DFT results

| crystal | system | method | remark | initial-state Ga 1s binding-energy shift (relative to its element's mean in the defect-free film) [eV] | initial-state Ga 1s binding-energy shift (relative to the same atom without the defect) [eV] |
|---|---|---|---|---|---|
| In-Ga-O in the amorphous phase (In:Ga at. ratio 1:1) | Ga atom (bonded to 4 O; 2.55 Å from the defect) at interstitial H (charge -1; as a hydroxyl; nearest metals Ga at 2.3 Å, Ga at 2.6 Å, In at 2.6 Å, In at 2.9 Å and Ga at 3.1 Å) | r2SCAN | not checked against measurements; a learned potential made the glass; metals trap two of the electrons, and in HSE06 such forms are almost never as stable as charge +1; includes a lasting rearrangement of the glass; without the cell's charged background, about 0.2 eV higher per unit of positive charge; with the core hole its sign may differ | 0.49 | -0.11 |
| amorphous indium gallium zinc oxide with an atomic ratio of In:Ga:Zn = 1:4:1 | Ga atom (bonded to 4 O; to 5 O without the defect; 2.95 Å from the defect) at an O vacancy (charge 0; the missing O was bonded to 2 Ga; nearest metals Ga at 1.7 Å, Ga at 1.7 Å, Zn at 2.7 Å, Ga at 2.9 Å and Zn at 3.1 Å) | r2SCAN | not checked against measurements; a learned potential made the glass; with the core hole its sign may differ | 0.08 | 0.04 |
| amorphous Ga₂O₃ | Ga atom (bonded to 4 O; to 5 O without the defect; 2.10 Å from the defect) at an O vacancy (charge +2; the missing O was bonded to 3 Ga; nearest metals Ga at 1.6 Å, Ga at 2.0 Å, Ga at 2.1 Å, Ga at 3.6 Å and Ga at 3.6 Å) | r2SCAN | not checked against measurements; a learned potential made the glass; includes a lasting rearrangement of the glass; without the cell's charged background, about 0.2 eV higher per unit of positive charge; with the core hole its sign may differ | 0.10 | -0.05 |
| Ga-Zn-O in the amorphous phase (Ga:Zn at. ratio 2:1) | Ga atom (bonded to 4 O; 3.98 Å from the defect) at interstitial H (charge -1; as H on metal; nearest metals Zn at 1.6 Å, Ga at 1.8 Å, Ga at 2.9 Å, Zn at 3.1 Å and Zn at 3.2 Å) | r2SCAN | not checked against measurements; a learned potential made the glass; usually not the lowest form at this charge; without the cell's charged background, about 0.2 eV higher per unit of positive charge; with the core hole its sign may differ | -0.15 | 0.17 |